First-principles data

compound	symmetry	system	functional	result	lab value
Al	-	(10-10) film, about 7 Å thick, with Ni for the outermost Al	RPBE	calculated band gap 0.0 eV	-
rutile GeO2	-	(001) slab, film 4.3 angstroms in thickness	HSE06@PBE	calculated band gap 2.2 eV	bulk GeO2 (rutile, P42/mnm): optical gap = 5.35 eV (direct-allowed transition)
Fe2 S1 Se1	-	two-dimensional structure	DFT-LDA	⟨d_NN⟩ 2.161 Å; distance between the outermost atomic planes 2.768 Å; lattice parameter a 5.028 Å; b-axis length 5.031 Å; S–neighbour distance averaged over the 4 closest atoms 2.126 Å; Se–neighbour distance averaged over the 4 closest atoms 2.265 Å	-
Ir1 O8 Pt2 Rh1	Immm	-	DFT (PBE)	net magnetic moment μ 0.1 Bohr magnetons per atom	-
Ge1 Se2 Sn1	Pmc2_1	two-dimensional structure, layer count 3	HSE06@PBE	calculated band gap 1.0 eV	-
Ge2 O8 Si1 Sn1	C2	-	DFT (PBEsol)	hole effective mass m_h* harmonically averaged over directions 3.209 m_0	-
C1 Nb2 S1	Imm2	(010) slab, film 7.9 angstroms in thickness	BLYP	calculated band gap 0.0 eV	bulk C1 Nb2 S1 (P63/mmc): band gap = 0 eV (a metal, no gap)
Al1 In1 O3	P6_3/mmc	F_{O} (4-fold site), 1 out of 18	DFT (PBEsol)	ΔE_sub 0.9 eV	-